Computed values

otherwise bare InSb(110), reaction H* + H* → H2(g) (recombinative desorption) at two bonded surface atoms (In-H and Sb-H), 1.80 nm² surface cell | r²SCAN+rVV10 | H-H distance at the transition state (a bond that the reaction forms): 1.16 Å | In-H distance at the transition state (a bond that the reaction breaks): 1.86 Å | Sb-H distance at the transition state (a bond that the reaction breaks): 1.98 Å | lower bound on the transition state's imaginary frequency: 1109 cm-1